## W2MoS6, Bi_W (site 1 of 2) in a sheet, 16.7% Bi doping
DFT (LDA) results
electron work function: 5.71 eV

## tetragonal Ba4Zr2SnPbO12 (space group I4/mmm)
revPBE results
enthalpy of formation: -2.44 eV/atom

## rhombohedral ordered YSc0.5Ga0.5N2(11-20) slab (space group R3m), thickness t = 8.2 Å
DFT-PBEsol results
electron affinity: 2.55 eV

## rutile GeO2(001) slab, thickness t = 7.3 Å
HSE06@PBE results
electron affinity: 6.49 eV

## orthorhombic ordered HfSn0.5Ge0.5O4 (space group Immm)
DFT-r2SCAN results
remark: doubtful: it includes the strain energy of another functional's geometry
HfSnO4–HfGeO4 mixing energy (Cmmm endmembers as reference): 5.049 meV per atom

## trigonal FeCoNi(11-20) slab (space group P3m1), thickness t = 6.0 Å
DFT-PBE results
surface energy γ: 2.12 J/m²

## Au3In, (100) film, thickness ~7 Å, Cd replacing the outermost Au atoms
DFT-PBEsol results
mean nearest-neighbor separation: 2.935 angstrom
z_max − z_min of the atomic positions: 5.330 angstrom
distance from a substituent to the closest unsubstituted atom of the slab: 2.956 angstrom

## ordered GaTe0.5Se0.5, sheet
PBE+D3(BJ) results
remark: doubtful
ionisation energy: 5.45 eV

## Ni(001) slab, thickness t = 15.6 Å
DFT-PBE results
electron work function: 4.94 eV
observed: work function 5.22 eV ((001) face)

## orthorhombic Fe4Co2NiPd (space group Pmma)
EAM (force field) results
atomic volume: 12.0 Å³/atom

## HfTi3O8 (space group Immm)
RPBE results
enthalpy of formation: -3.03 eV/atom

## WMo2ReS8 (space group Pmm2), Bi substituting for Mo (site 1 of 2), 1 in 4
r2SCAN+D3(BJ) results
density of states within about 0.4 eV of the Fermi energy: 0.126 states/eV per atom